According to RPBE//r2SCAN+rVV10, the etch step ClF3(g) → ClF2 (on a further N) + F (on the site's own Si), with none of the surface's bonds parted (the first reaction of ClF3 near the Si-N back bond of (*N)SiF3; once the site has reacted with 2 HF) on amorphous Si3N4 surface bearing 4.3 fluorine atoms and 4.3 NH groups per square nanometer (initial Si coordination: F at 1.57, F at 1.58, F at 1.58, N at 1.67 Å, lateral cell area 1.16 nm²) (remark: r2SCAN+rVV10 missed its lab check on barriers; another bond may react more easily; its edge-sharing tetrahedra may be unusually reactive; one patch of a glass that a learned potential made; one site of one small amorphous model; the product is barely a minimum; the surface is metastable, as it has a lower form) has a ΔE‡_rev of 0.01 eV.
At the r2SCAN meta-GGA level, O_2Ge≡Si• near the interface of SiO2 on Ge(001) (1.1 Å into the amorphous SiO2 from interface 2, total charge 0, reaction: Si• + NH3 → Si-NH2 + H) (remark: one path at one site in one model; the bonds that change differ from those named; the released atom ends up bonded, not free; the products have a lower arrangement; not checked against measurements) shows an activation energy for the reverse reaction, E_a,r of 0.32 eV.
At the HSE06 hybrid DFT level, an O vacancy near the interface of orthorhombic HfO2(100) on amorphous SiO2 (1.8 Å into the orthorhombic HfO2 from interface 1, total charge 0, reaction: the O vacancy + H2 → 2 H on its cations) (remark: one path at one site in one model; an end point may not be fully relaxed; more than one step, with one saddle converged; the path dips below its end; not checked against measurements) shows an activation energy for the reverse reaction, E_a,r of 1.61 eV.
According to r2SCAN meta-GGA, a Si dangling bond (backed by three Si, a centre of the Pb family) near the interface of SiO2 on a Si(001) substrate (0.9 Å into the Si from interface 1, total charge 0, reaction: Si• + H2 → Si-H + H) (remark: one path at one site in one model; the released atom ends up bonded, not free; the products have a lower arrangement; the same calculation in HSE06 missed its lab check) has an activation energy for the reverse reaction, E_a,r of 0.34 eV and an energy of the final state relative to the initial state of 0.14 eV.
According to HSE06 hybrid DFT, an As dangling bond (backed by two Ga and one In) near the interface of Al2O3 on In0.5Ga0.5As(110) (1.1 Å into the In0.5Ga0.5As from interface 2, the lower (110) face of In0.5Ga0.5As against Al2O3, total charge -1, reaction: As-H + H in a bond of the channel → bare As + H2) (remark: one path at one site in one model; the bonds that change differ from those named; the products have a lower arrangement; not checked against measurements) has an activation energy for the reverse reaction, E_a,r of 1.53 eV.
At the RPBE level, Si dangling-bond defect of the Si_2O≡Si type near the interface of HfO2 on Si(001) (0.4 Å into the Si from interface 1, the upper (001) face of Si against HfO2, total charge 0, reaction: Si-H + H′2 → Si-H′ + HH′) (remark: one path at one site in one model; the products have a lower arrangement; the same calculation in HSE06 missed its lab check) shows an activation energy for the reverse reaction, E_a,r of 1.85 eV and an energy of the final state relative to the initial state of 0.10 eV.
At the HSE06-D3(BJ)//r2SCAN+rVV10 with a ωB97M-V cluster correction level, the etch step (*Si)Si(OH)3 + H2O(g) → *SiH + Si(OH)4(g) (H2O breaking the last Si-Si back bond; once the site has reacted with 2 H2O) on Si0.5Ge0.5(100)-(2×1), with one H on each dimer atom (at the Si that starts bonded to O at 1.63, O at 1.64, O at 1.64 and Si at 2.35 Å, whose 2.35 Å bond breaks, 1.22 nm² cell) (remark: r2SCAN+rVV10 missed its lab check on barriers; may include the relief of strain in an etched pit; one random arrangement of the alloy) shows a reverse barrier from the adsorbed products of 2.44 eV.
According to HSE06 hybrid DFT, a Si3≡Si• dangling bond near the Al2O3/Si(001) interface (0.9 Å into the Si from interface 1, the upper (001) face of Si against Al2O3, total charge 0, reaction: Si-H → bare Si + H on a nearby anion) (remark: one path at one site in one model; the atom ends bonded to another, not bare; this method missed its lab check) has an activation energy for the reverse reaction, E_a,r of 0.70 eV and an energy of the final state relative to the initial state of -0.02 eV.
According to HSE06-D3(BJ)//r2SCAN+rVV10, the reaction SiH2CH3* + H* → SiH2* + CH4(g) (elimination from an adsorbed fragment; the group's CH3 leaves with the other site's H) at the two atoms of one dimer (Ge-SiH2CH3 and Ge-H) on Ge(001)-(2×1):H surface, apart from the reacting sites (slab model with a 2.56 nm² lateral cell) (remark: not checked against measurements; the path's product lies well above the lowest) has a reverse barrier from the adsorbed products of 1.05 eV.
At the r2SCAN+rVV10 level, a Si dangling bond (backed by three O) near the interface of SiO2 on Si0.5Ge0.5(001) strained to Si (3.6 Å into the amorphous SiO2 from interface 2, total charge 0, reaction: Si-H + NH3 → Si-NH2 + H2) (remark: one path at one site in one model; the products have a lower arrangement; not checked against measurements) shows an activation energy for the reverse reaction, E_a,r of 1.67 eV.
At the HSE06-D3(BJ)//r2SCAN+rVV10 with a CCSD(T) cluster correction level, the etch step (*O)3Si(CH3) + HF(g) → (*O)2SiF(CH3) + *OH (HF breaking the Si-O back bond) on α-cristobalite SiO2(101) with a surface Si-CH3 density of 4.9 nm⁻² (simulation box with 1.63 nm² in-plane area) (remark: r2SCAN+rVV10 missed its lab check on barriers; a higher saddle may lie on the way; the saddle covers only a later part of the step; the saddle covers only part of the step) shows a ΔE‡_rev of 0.36 eV.
At the rev-vdW-DF2//r2SCAN+rVV10 level, the etch step *Zn + *OH + HF(g) + H2O(g) → *Zn-F + H2O(g) + H2O(g) (HF turning OH into H2O, with H2O as the proton's relay) on wurtzite ZnO(0001) surface bearing 5.6 bridging OH groups per nm² (simulation box with 1.08 nm² in-plane area) (remark: not checked against measurements; a higher saddle may lie on the way; other bonds change too; the polar slab has an unscreened field; the saddle covers only a later part of the step; the saddle covers only part of the step) shows a reverse barrier from the adsorbed products of 0.45 eV.
According to HISS, a near-interface Si dangling bond with two Si and one Ge back-bonds in the HfO2/SiO2/Si-strained Si0.5Ge0.5(001) stack (0.5 Å into the Si0.5Ge0.5 from interface 1, the upper (001) face of Si0.5Ge0.5 against SiO2, total charge 0, reaction: Si-H → bare Si + H in a nearby bond) (remark: one path at one site in one model; the products have a lower arrangement; the same calculation in HSE06 missed its lab check) has an activation energy for the reverse reaction, E_a,r of 0.78 eV and an energy of the final state relative to the initial state of 2.03 eV.
At the rev-vdW-DF2//r2SCAN+rVV10 level, the reaction O-Ga(NMe2)2* + H2O → O-Ga(NMe2)(OH)* + HNMe2 (co-reactant's ligand exchange; following O-H* + Ga(NMe2)3 → O-Ga(NMe2)2* + HNMe2; the grafted Ga is bonded to one O and one OH of the surface) on hydroxylated rutile-phase SnO2(110) bearing 4.7 terminal and 4.7 bridging OH groups per nm² (slab model with a 1.29 nm² lateral cell) (remark: r2SCAN+rVV10 missed its lab check on barriers; a barrierless path may exist; sensitive to the slab's thickness; the reference surface relaxed to a lower form; the starting surface has a lower form; the surface rearranged as it relaxed) shows a reverse barrier from the adsorbed products of 0.88 eV.
According to r2SCAN+rVV10, the etch step *GaCl + Cl2(g) → *GaCl-Cl + Cl (on 1 P), where Cl is shared with Ga (Cl2 splitting its Cl-Cl bond; once the site has reacted with 1 Cl2) on uncovered GaP (110) crystal face (simulation box with 1.25 nm² in-plane area) (remark: not checked against measurements; a barrierless path may exist; a higher saddle may lie on the way; a lower path may exist; the molecule first splits at other atoms; the saddle covers only a later part of the step; the saddle covers only part of the step) has a ΔE‡_rev of 0.13 eV.
At the r2SCAN+rVV10 level, the reaction S-H* + SiMe3(NMe2) → S-SiMe3* + HNMe2 (first ligand exchange) on zinc-blende ZnS(110) bearing a full H2S layer (one per top Zn) that is one-third dissociated to SH and H (slab model with a 1.22 nm² lateral cell) (remark: this method missed its lab check on barriers; a barrierless path may exist; a higher saddle may lie on the way; a lower path may exist; the reference surface relaxed to a lower form; the saddle covers only a later part of the step; the saddle covers only part of the step) shows a reverse barrier from the adsorbed products of 1.01 eV.
At the rev-vdW-DF2//r2SCAN+rVV10 level, the reaction SiH4(g) → SiH3* + H* (dissociative adsorption) at the two atoms of one dimer (bare As and bare As) on clean AlAs(001)-c(4×4)β (the dimer is the middle one of its block, 1.28 nm² cell) (remark: r2SCAN+rVV10 missed its lab check on barriers; other bonds change too) shows a ΔE‡_rev of 0.64 eV.
According to HSE06-D3(BJ)//r2SCAN+rVV10, the etch step *TiF + *O + HF(g) + H2O(g) → *TiF-F + *O-H + H2O(g) (HF splitting its H-F bond over TiF and O, with H2O as the proton's relay) on rutile TiO2(110) after surface fluorination to a terminal F coverage of 5.2/nm² and a bridging F coverage of 5.2/nm² (periodic surface cell, 1.15 nm² in area) (remark: not checked against measurements; a higher saddle may lie on the way; sensitive to the slab's thickness; the product is barely a minimum; the saddle covers only a later part of the step; the saddle covers only part of the step; the surface is metastable, as it has a lower form) has a reverse barrier from the adsorbed products of 0.04 eV.
At the r2SCAN meta-GGA level, an O vacancy near the interface of orthorhombic HfO2(100) on amorphous Al2O3 (0.7 Å into the amorphous Al2O3 from interface 1, total charge +1, reaction: H in the O vacancy → the vacancy + H on a nearby anion) (remark: one path at one site in one model; an end point may not be fully relaxed; the path dips below its end; the products have a lower arrangement; not checked against measurements) shows an activation energy for the reverse reaction, E_a,r of 0.04 eV and an energy of the final state relative to the initial state of 3.63 eV.
At the r2SCAN+rVV10 level, Ge dangling-bond defect of the Ge_2O≡Ge type near the interface of HfO2 on Ge(001) (0.4 Å into the Ge from interface 2, the lower (001) face of Ge against HfO2, total charge 0, reaction: Ge-H + H′2 → Ge-H′ + HH′) (remark: one path at one site in one model; an end point may not be fully relaxed; more than one step, with one saddle converged; not checked against measurements) shows an activation energy for the reverse reaction, E_a,r of 0.61 eV.
According to RPBE//r2SCAN+rVV10, the reaction AlCl3 → AlCl2* + Cl* (dissociative adsorption) on bare Co(0001) surface (slab model with a 0.84 nm² lateral cell) (remark: r2SCAN+rVV10 missed its lab check on barriers; a barrierless path may exist; a higher saddle may lie on the way; other bonds change too; the saddle covers only a later part of the step; the saddle covers only part of the step; the saddle may be that of another motion) has a backward reaction barrier of 0.25 eV.
According to rev-vdW-DF2//r2SCAN+rVV10, the reaction TiCl4 → TiCl3* + Cl* (dissociative adsorption) on Ru(0001), with a quarter layer of O in hcp hollows (2×2) (1.01 nm² cell) (remark: r2SCAN+rVV10 missed its lab check on barriers; the product has a lower form; the saddle may be that of another motion) has a backward reaction barrier of 0.10 eV.
According to r2SCAN meta-GGA, a Si dangling bond (backed by three Si, a centre of the Pb family) near the interface of SiO2 on Si0.75Ge0.25(110) coherently strained to Si (0.9 Å into the Si0.75Ge0.25 from interface 1, total charge 0, reaction: Si• + H2S → Si-SH + H) (remark: one path at one site in one model; the bonds that change differ from those named; the released atom ends up bonded, not free; the products have a lower arrangement; not checked against measurements) has an activation energy for the reverse reaction, E_a,r of 0.50 eV.
At the HSE06-D3(BJ)//r2SCAN+rVV10 level, the etch step *ZrF + HF(g) → *ZrF-F + H (on 1 O), where F is shared with Zr (HF splitting its H-F bond; once the site has reacted with 1 HF) on bare m-ZrO2(-111) surface (periodic surface cell, 1.33 nm² in area) (remark: not checked against measurements; a higher saddle may lie on the way; the saddle covers only a later part of the step; the saddle covers only part of the step) shows a backward reaction barrier of 0.00 eV.
According to RPBE//r2SCAN+rVV10, the ligand transfer O* + SOCl2 → O-SOCl* + Cl*, which hands Cl to a top Ni atom (originally bonded to 5 O) on bare NiO(100) (1.38 nm² cell) (remark: not checked against measurements; a higher saddle may lie on the way; the saddle covers only a later part of the step; the saddle covers only part of the step; the saddle may be that of another motion) has a backward reaction barrier of 0.10 eV.
At the r2SCAN meta-GGA level, a Si dangling bond (backed by three Si, a model of the Pb1 centre) near the interface of Si4O5N2 on a Si(001) substrate (1.0 Å into the Si from interface 2, total charge 0, reaction: Si-F → bare Si + F in a nearby bond) (remark: one path at one site in one model; the bonds that change differ from those named; may include a change elsewhere in the stack; the end is hardly a minimum; the products have a lower arrangement; not checked against measurements) shows an activation energy for the reverse reaction, E_a,r of 0.03 eV and an energy of the final state relative to the initial state of 2.38 eV.
According to r2SCAN+rVV10, the etch step *Ga + *OH + HF(g) + NH3(g) → *Ga-F + H2O(g) + NH3(g) (HF turning OH into H2O, with NH3 as the proton's relay) on GaN(0001), with OH on three in four of the top Ga atoms and H2O on the rest (1.05 nm² cell) (remark: not checked against measurements; a barrierless path may exist; a higher saddle may lie on the way; the polar slab has an unscreened field; the saddle covers only a later part of the step; the saddle covers only part of the step; the saddle may be that of another motion; the surface is metastable, as it has a lower form) has a reverse barrier height referenced to an intermediate of 0.51 eV.
According to HISS, Si dangling-bond defect of the Si_2O≡Si type near the interface of HfSiO4 on Si(001) (0.7 Å into the Si from interface 1, the upper (001) face of Si against HfSiO4, total charge -1, reaction: Si-H → H in one of that atom's back bonds) (remark: one path at one site in one model; the end is hardly a minimum; a carrier stays in the bands, so the reacting atoms have another charge; the same calculation in HSE06 missed its lab check) has an activation energy for the reverse reaction, E_a,r of 0.07 eV and an energy of the final state relative to the initial state of 2.15 eV.
According to r2SCAN meta-GGA, a Ge3≡Ge• dangling bond near the GeO2/Ge(001) interface (0.9 Å into the Ge from interface 1, total charge 0, reaction: Ge-Cl + H2O → Ge-OH + HCl) (remark: one path at one site in one model; the products have a lower arrangement; not checked against measurements) has an activation energy for the reverse reaction, E_a,r of 0.21 eV and an energy of the final state relative to the initial state of 0.75 eV.
At the RPBE level, near-interface V_O, SiO2 on the polar faces of GaN (1.1 Å into the amorphous SiO2 from interface 2, the N face, (000-1), of GaN against SiO2, total charge 0, reaction: Si-Si + H2O → Si-OH + H-Si) (remark: one path at one site in one model; an end point may not be fully relaxed; the path dips below its end; not checked against measurements) shows an activation energy for the reverse reaction, E_a,r of 1.30 eV and an energy of the final state relative to the initial state of 0.81 eV.
At the r2SCAN+rVV10 level, the reaction AlCl3(g) → AlCl2* + Cl* (dissociative adsorption) at two bonded surface atoms (bare Si and bare Si) on otherwise H-terminated Si(110) (slab model with a 1.25 nm² lateral cell) (remark: this method missed its lab check on barriers; a higher saddle may lie on the way; the saddle covers only a later part of the step; the saddle covers only part of the step) shows a backward reaction barrier of 0.02 eV.
According to r2SCAN+rVV10, the reaction Al(CH3)3(g) + H* → Al(CH3)2* + CH4(g) (exchange with a surface group; the molecule's C atom bonds to the surface group's H atom, and the rest of the molecule stays on the surface) at a surface In atom on InN(0001) with adsorbed H (0.75 ML H coverage, 1.30 nm² surface cell) (remark: not checked against measurements; a carrier lies partly on the slab's underside; the barrier may be largely the molecule's release from another site; the product isn't quite the equation's) has a reverse barrier from the adsorbed products of 1.71 eV.